Simulation summary

Task: estimate the DFT (PBE) result for aluminium(111) surface (Fm3̄m) (16.2 Å thick film).
Answer: density of states within about 0.2 eV of the Fermi level 0.421 states/eV per atom